Simulation summary

formula & symmetry & system & method & relative change in the (001) interplanar spacing [%] \\
\hline
phi-In$_{2}$Ag & - & +1% equibiaxial strain in (001) & PBEsol & -0.787 \\
Ti$_{2}$Cd intermetallic & I4/mmm & +0.8% equibiaxial strain in (001) & PBEsol & -0.870 \\